DFT results

r2SCAN+D3(BJ)-ATM gives a nanosheet of monoclinic ZrSnTe4 [P2/m, #10] (1L nanosheet) a cleavage energy of 0.25 J/m².
r²SCAN gives a neutral Sc vacancy (12-fold site) in Sc4CSe3 [Cmmm] (32-atom cell, from the pure elements) a defect formation energy of 1.96 eV.
GGA-PBEsol predicts that the (11-20) hexagonal Ti4SiC2Sb surface [P-6m2, #187] (4.7 Å thick film) has a density of states within about 0.2 eV of the Fermi level of 0.648 states/eV per atom.
r²SCAN predicts that monoclinic Sc6TeSSe [Cm, #8] has a mean distance from Te to its 9 nearest neighbours of 3.055 Å and a mean distance from S to its 9 nearest neighbours of 2.875 Å.
HISS gives rhombohedral FrYS2 [R-3m, #166] a shear modulus (Hill average) of 28.10 GPa, a Young's modulus (Hill average) of 70.19 GPa, an elastic constant C11 of 87.15 GPa, an elastic constant C12 of 24.67 GPa, an elastic constant C13 of 25.36 GPa and an elastic constant C33 of 94.53 GPa.
r²SCAN predicts that the (11-20) rhombohedral Co2Pt2Ni3 surface [R-3m, #166] (3.9 Å thick film) (remark: doubtful) has a spin polarisation near the Fermi level of -49.28 %.
PET-MAD-S 1.6 (machine-learned potential) gives monoclinic ordered BeCu2Sn0.5Ge0.5S4 [C2, #5] an energy of formation of -0.65 eV per atom.
HSE predicts that a neutral Pb-on-Se antisite in Li2PbGeSe4 [I-42m] (32-atom cell) has a calculated widest gap near the Fermi level of 0.652 eV and a calculated gap between filled and empty levels of 0.652 eV.
WC gives TiO [Fm-3m] a density of states within about 0.4 eV of the Fermi level of 0.674 states/eV per atom.
GGA-PBEsol predicts that a (100) film of KAuBr3 (about 11 Å thick (on the ordered crystal's own axes), with I for the outermost Br) (remark: doubtful) has a distance from a replaced site to the nearest atom of the rest of the film of 2.594 Å.
LDA gives ZnPb3Se4 [Pm-3m] a volume of 25.0 Å³ per atom.
HSE gives the (10-10) rhombohedral Cs4BeP2 surface [R-3m, #166] (8.6 Å thick film) an electron affinity of 1.05 eV.